DFT results

1. isolated slab with 8 metal-atom layers built from bulk P21/c ZrO2 in the (-111) orientation, each face losing 4 O per 44 Å² and gaining 2 F for every O lost: r2SCAN+rVV10 (remark: not checked against measurements) mean cation Bader charge QB in cation layer 1 from the surface, averaged over the upper and lower faces 2.74 e, mean cation Bader charge QB in cation layer 2 from the surface, averaged over the upper and lower faces 2.69 e, mean cation Bader charge QB in cation layer 3 from the surface, averaged over the upper and lower faces 2.67 e, mean cation Bader charge QB in cation layer 4 from the surface, averaged over the upper and lower faces 2.68 e
2. amorphous oxide with a metal composition of In:Ga:Zn = 4:1:1, O atom (bonded to 2 In and 2 Ga; 3.63 Å from the defect) at interstitial H (charge +1; as a hydroxyl; nearest metals Zn at 2.2 Å, Zn at 2.3 Å, In at 2.7 Å, In at 2.7 Å and In at 2.8 Å): LAK on r2SCAN geometries (remark: such values missed their lab check; a learned potential made the glass; includes a lasting rearrangement of the glass) oxygen-17 quadrupolar coupling C_Q 3.59 MHz
3. 4H-SiC:Ge (P63mc, [Ge] = 1.3×10²¹ cm⁻³, 2.78% of Si sites), periodic array of neutral dopants, site beside 4 C (hexagonal), at the undoped r2SCAN lattice, site symmetry 3m: r2SCAN (remark: not checked against measurements; another form is close in energy, and other methods may prefer it) ⟨dNN⟩ around Ge 1.956 Å, minimum nearest-neighbor bond length d_min of Ge 1.953 Å, max. Ge NN distance 1.965 Å, distance of Ge from the ideal lattice position 0.00 Å, mean bond distance between the atom to be replaced and its first neighbours in the perfect host crystal 1.888 Å, mean stress-free linear lattice strain 0.138 %
4. dissociation of MoF6* into MoF5* and F* on the Si-terminated (112) surface of tetragonal MoSi2 precovered with 9.7 F atoms/nm², in-plane cell area 1.24 nm²: harmonic transition-state theory on RPBE//rev-vdW-DF2 (remark: the surface itself rearranges; the layer rearranges into a higher form than its reference, and a lower one may exist; an adsorbed state may be short-lived; the barrier may be too high, as the path starts above the reactants' lowest state; may include a further rebuilding of the surface; the reactant is unbound in this method, so this means little) log10 of the forward rate coefficient in s⁻¹ at 200 °C -0.6, log10 of the forward rate coefficient in s⁻¹ at 300 °C 1.6, log10 of the forward rate coefficient in s⁻¹ at 400 °C 3.1
5. HfSiO4 [I41/amd], vacancy of Si, charge 0, spin 1, about C1 symmetry, nucleus: O with 1 Si at 1.64 Å and 2 Hf at 2.14 to 2.24 Å, 2.67 Å from the atom with the most spin: DD-PBE0 on HSE06 geometries (remark: a lower, rearranged state exists; the state is in doubt) isotropic hyperfine interaction with the oxygen-17 nucleus -2.44 MHz, b(¹⁷O) in A∥ = a + 2b -1.73 MHz, ¹⁷O quadrupole coupling constant -2.45 MHz, spin-up minus spin-down electron count in the atom's Voronoi cell 0.016 electrons
6. S substituting for Si at the coincidence interface of tetragonal MoSi2(110) with Ru(0001), substituting for Si 1.3 Å from the interface plane, one solute atom per 1.24 nm², matched at 7:19 surface cells, rotated by 4.2°, Ru strained by 1.6% and 1.3%: r2SCAN (remark: not checked against measurements; an idealized interface, with no sites tried inside the Ru) solute segregation energy, referenced to a substitutional site in bulk MoSi2 (negative values favour segregation) -1.36 eV
7. an isolated pair of neutral Se and Ta atoms, lowest electronic state found, relative to the separate atoms: scalar-relativistic CCSD(T) (remark: not checked against measurements; lacks spin-orbit coupling, which matters here) interatomic potential at 1 Å 192.5 eV, interatomic potential at 1.1 Å 122.7 eV, interatomic potential at 1.2 Å 79.27 eV, interatomic potential at 1.3 Å 50.61 eV, interatomic potential at 1.4 Å 31.77 eV, interatomic potential at 1.5 Å 18.51 eV
8. loss of one I atom from adsorbed SiBr3I to the surface, forming SiBr3* and I*, on Si-terminated TiSi2 (C54) (111): RPBE//rev-vdW-DF2 (remark: not checked against measurements) surface reaction energy ΔE, each adsorbate in its own cell -0.89 eV
9. beta-SiC, Ni_i center: r2SCAN with HSE06 band edges (remark: a lower state may be missing; such peaks were too low in GaN) photoluminescence peak energy for radiative recombination of a conduction-band electron with the defect in charge state +1 1.34 eV
10. zinc-blende SiGe [F-43m], Y on Si's site, an ordered alloy, net spin 1 μB at charge 0 and 0 μB at charge -1: DD-r2SCAN + one-dimensional multiphonon theory with HSE06 coupling (remark: from an extrapolated curve; near or past the s-wave limit, so it only shows fast capture; such values missed their lab check badly, and real capture can be far faster) direct multiphonon hole capture cross-section at room temperature, charge state -1 8.4e-15 cm²
11. Rh single atom on defective free-standing 1H-WS2 monolayer with one missing W atom: rev-vdW-DF2 on r2SCAN+rVV10 geometries (remark: not checked against measurements; leaving the opening costs more) permeation barrier across the sheet, referenced to the lowest-energy site 3.65 eV
12. Si, K_i center, dopant-favourable growth limit, μ_K − μ_K(elemental) = -0.28 eV: r2SCAN with HSE06 band edges (remark: a lower state may be missing; not checked against measurements) charge-state +1 formation energy (EF at the VB maximum) 4.06 eV, ΔHf (EF = E_VBM + Eg/2) 4.63 eV